First-principles data

formula, symmetry, system, functional, a [Å], lattice constant c [Å], ρ_calc [g/cm3], mean NN distance [Å], distance from selenium to the closest atom in its first coordination shell [Å], maximum first-shell Se–neighbour separation r_max [Å]
rhombohedral PbMgSSe, R3m, external pressure of 2 GPa, DFT-PBE, 4.097, 22.20, 5.288, 2.553, 2.578, 2.578